Computed values

We ran r2SCAN on Y3Ge2Sb (space group Pmmn) and found that its mean surface energy of the equilibrium morphology is 0.68 J m⁻², its Wulff area ratio A_{hkl}/A_total for the dominant form is 59 %, its flatness of the equilibrium crystal habit is 1.42, its degree of elongation of the equilibrium particle shape is 1.07, its degree of sphericity of the equilibrium crystal habit is 0.83 and its energy of formation for a particle 5 nanometres in size is -0.908 eV per atom.
We ran r2SCAN+rVV10 on Cs2Ba3Ag3Au15 (space group R3m) and found that its mean surface energy of the equilibrium morphology is 0.32 J m⁻², its Wulff area ratio A_{hkl}/A_total for the dominant form is 72 %, its flatness of the equilibrium crystal habit is 4.94, its degree of elongation of the equilibrium particle shape is 1, its degree of sphericity of the equilibrium crystal habit is 0.62 and its energy of formation for a particle 5 nanometres in size is -0.241 eV per atom.
We ran r2SCAN on Sc2Zr2GeSi2Se (space group Cmcm) and found that its mean surface energy of the equilibrium morphology is 0.63 J m⁻², its Wulff area ratio A_{hkl}/A_total for the dominant form is 63 %, its flatness of the equilibrium crystal habit is 3.5, its degree of elongation of the equilibrium particle shape is 1.03, its degree of sphericity of the equilibrium crystal habit is 0.69 and its energy of formation for a particle 5 nanometres in size is -1.031 eV per atom.
When Ta14HgTe2Se2 (space group P-4m2) is calculated with r2SCAN+rVV10, the mean surface energy of the equilibrium morphology is 0.49 J m⁻², the Wulff area ratio A_{hkl}/A_total for the dominant form is 81 %, the flatness of the equilibrium crystal habit is 8.32, the degree of elongation of the equilibrium particle shape is 1 and the degree of sphericity of the equilibrium crystal habit is 0.48.
When CsLuO2 (space group R-3m) is calculated with r2SCAN, the mean surface energy of the equilibrium morphology is 0.36 J m⁻², the Wulff area ratio A_{hkl}/A_total for the dominant form is 52 %, the flatness of the equilibrium crystal habit is 1.36, the degree of elongation of the equilibrium particle shape is 1, the degree of sphericity of the equilibrium crystal habit is 0.87 and the energy of formation for a particle 5 nanometres in size is -2.803 eV per atom.
We ran r2SCAN+rVV10 on HgZn3Si21P3 (space group P-31m) and found that its mean surface energy of the equilibrium morphology is 0.51 J m⁻², its Wulff area ratio A_{hkl}/A_total for the dominant form is 76 %, its flatness of the equilibrium crystal habit is 5.89, its degree of elongation of the equilibrium particle shape is 1 and its energy of formation for a particle 5 nanometres in size is 0.105 eV per atom.
We ran r2SCAN on Nb5Ge3 (space group P4mm) and found that its mean surface energy of the equilibrium morphology is 1.35 J m⁻², its Wulff area ratio A_{hkl}/A_total for the dominant form is 50 %, its flatness of the equilibrium crystal habit is 2, its degree of elongation of the equilibrium particle shape is 1, its degree of sphericity of the equilibrium crystal habit is 0.80 and its energy of formation for a particle 5 nanometres in size is -0.067 eV per atom.
We ran r2SCAN+rVV10 on RbKY2Ti2Sn2O12 (space group P21) and found that its mean surface energy of the equilibrium morphology is 0.57 J m⁻² and its Wulff area ratio A_{hkl}/A_total for the dominant form is 71 %.